antipolar orthorhombic ZrO$_{2}$ (space group Pbca) with substitutional tin at 6.25% of cation sites and charge-uncompensated vacancies at 1.56% of O sites, stress-free, one quasi-random Zr30Sn2O63 cell / r2SCAN+rVV10 (remark: not checked against measurements) / calculated E$_{gap}$ (counting any defect levels): 2.77 eV
monoclinic P21/c Hf$_{0.5}$Zr$_{0.5}$O$_{2}$ co-doped with Al (6.25%) and Ta (6.25%) on the cation sublattice, clamped to the polar phase's (001) plane at -2% biaxial strain, in its own lowest orientation, one quasi-random Hf14Zr14Al2Ta2O64 cell / HSE06 on r2SCAN+rVV10 geometries (remark: not checked against measurements) / calculated E$_{gap}$ (counting any defect levels): 5.16 eV
Hf$_{0.5}$Zr$_{0.5}$O$_{2}$:Al (Pca2₁, 6.25% cation-site substitution, 1.56% of O sites vacant for charge balance), (001) film at -1% biaxial strain, one quasi-random Hf15Zr15Al2O63 cell, uniform polarization reversal with the polar and spacer layers swapping roles / HSE06 on r2SCAN+rVV10 geometries / calculated E$_{gap}$ (at the transition state): 5.19 eV
perovskite SrTiO3 with 3 Ba for Sr in 4 formula units, lowest arrangement found, (110) film at +2% biaxial strain, space group Pm / HSE06 on r2SCAN+rVV10 geometries (remark: not checked against measurements; for one orientation of the dopants) / calculated E$_{gap}$: 3.90 eV
antipolar Pbca-HfO$_{2}$ with 3.12% of the host cations replaced by magnesium and 1.56% of the oxygen sites left vacant to compensate, clamped to the polar phase's (001) plane at +3% biaxial strain, in its own lowest orientation, one quasi-random Hf31MgO63 cell / HSE06 on r2SCAN+rVV10 geometries (remark: not checked against measurements) / calculated E$_{gap}$ (counting any defect levels): 5.62 eV
antipolar orthorhombic (Pbca) ZrO$_{2}$ doped with 12.5 cat.% Te, stress-free, one quasi-random Zr28Te4O64 cell / DFT-LDA (remark: not checked against measurements) / calculated E$_{gap}$ (counting any defect levels): 2.72 eV
tetragonal (P42/nmc) Hf0.25Zr0.75O2 with Ce on 6.25% of the cation sites, stress-free, one quasi-random Zr23Hf7Ce2O64 cell / HSE06 on r2SCAN+rVV10 geometries (remark: not checked against measurements) / calculated E$_{gap}$ (counting any defect levels): 4.28 eV
GaN (wurtzite), La content 16.7% of cation sites, (0001) film at -2% biaxial strain, one quasi-random Ga40La8N48 cell / HSE06 on r2SCAN+rVV10 geometries (remark: this method missed its lab check) / calculated E$_{gap}$ (counting any defect levels): 2.54 eV